- Mg2W3O8 [P63mc], temperature: 300: hybrid DFT (HSE06) HSE06 lattice thermal conductivity κ_lat in the c direction at 300 K from the phonon Boltzmann equation 10.40 W m-1 K-1